Computed values

## K2MnHf2Te6 in C2/m
r²SCAN+rVV10 results
density of states effective mass for electrons: 2.4 m_0
Nc at 300 K: 9.1e+19 cm^-3
CB1–CB2 separation within the CBM spin channel: 0.04 eV
effective mass of a hole (m*h): 0.78 m_0
density-of-states mass md* for holes: 1.9 m_0
VB effective density of states at 300 K: 6.8e+19 cm^-3

## tetragonal Y4Ru3Ag intermetallic in P4/mmm, no. 123
r²SCAN results
spectral width of the hyperbolic regime: 0.00 eV
mean interband ε″ (800–2500 nm): 28

## tetragonal SrCu4Al8 intermetallic in I4/mmm, no. 139
r²SCAN results
mean Bader charge on strontium atoms: 1.18 e
mean Bader charge on copper atoms: -1.29 e
mean Bader charge on aluminum atoms: 0.50 e

## monoclinic Pr3Si2S8I in C2/c, no. 15
r²SCAN results
electric field gradient (EFG) Vzz at silicon nuclei: -0.88 ×10²¹ V/m²
silicon electric field gradient (EFG) asymmetry parameter: 0.38
electric field gradient (EFG) Vzz at iodine nuclei: -22.3 ×10²¹ V/m²
iodine electric field gradient (EFG) asymmetry parameter: 0.31
I quadrupolar coupling constant CQ (absolute value): 371 MHz
highest NQR transition frequency for I: 109 MHz